Simulation summary

According to r2SCAN with semicore states, an In atom (bonded to 5 O at 2.02 to 2.28 Å) in a-InGaZnO (In:Ga:Zn = 5:1:3) (defect-free, melt-quenched sample 4) (remark: such values missed their lab check, which had only other elements; a learned potential made the glass) has a quadrupole coupling C_Q of ¹¹⁵In of -170 MHz.
According to r²SCAN, an O atom (bonded to 1 In, 1 Ga and 2 Zn; 2.87 Å from the defect) at interstitial H (charge -1; as a hydroxyl; nearest metals Zn at 2.3 Å, Zn at 2.4 Å, Ga at 3.0 Å, In at 3.0 Å and Zn at 3.0 Å) in low-density amorphous InGaZnO$_4$ (5.53 g/cm³) (remark: not checked against measurements; a learned potential made the glass; metals trap two of the electrons, and in HSE06 such forms are almost never as stable as charge +1; includes a lasting rearrangement of the glass; without the cell's charged background, about 0.2 eV higher per unit of positive charge; with the core hole its sign may differ) has an initial-state O 1s binding-energy shift (relative to its element's mean in the defect-free film) of 0.35 eV and an initial-state O 1s binding-energy shift (relative to the same atom without the defect) of -0.40 eV.
According to CCSD(T)//PBE0-D3(BJ), the gas-phase reaction GeCl3(NEt2) → GeCl3 + NEt2 (remark: not checked against measurements) has a bond dissociation enthalpy at 298 K of 313.1 kJ/mol.
At the rev-vdW-DF2 with spin-orbit coupling level, a 4-layer stack of BN in Ab Ba Ac Ca stacking (sites lettered from the bottom, anions in capitals) (remark: not checked against measurements) shows a mean electrostatic potential at layer 2's atoms minus layer 1's (from the bottom) of 30.5 mV, a mean electrostatic potential at layer 3's atoms minus layer 2's (from the bottom) of 136.0 mV and a mean electrostatic potential at layer 4's atoms minus layer 3's (from the bottom) of -24.1 mV.